DFT results

Ga6Sn in P4/nbm, (101) facet, 4.7 Å thick layer by HSE06 (remark: doubtful) -> D(E) averaged from about 0.2 eV below to about 0.2 eV above EF 0.252 states/eV per atom